Computed values

Q: What does r²SCAN ΔSCF on r²SCAN+rVV10 geometries give for a surface Hf atom (bonded to 6 O, and to N of the adsorbate; 1.8 Å below the adsorbate-free surface's top heavy atom) beside intact adsorbed NH3 on hydroxylated (-111) surface of monoclinic HfO2 with 2.3 terminal and 2.3 bridging OH groups per nm² (coverage 0.76 per nm²) (remark: its lab check passed, but had no case like this; less sure for a transition metal in a compound)?
A: The ΔEB(Hf 4f7/2) relative to the substrate line is 0.13 eV, the Hf 4f7/2 initial-state shift vs. the substrate line is 0.04 eV and the Hf 4f7/2 core-level shift from the substrate line (final-state part only) is 0.09 eV.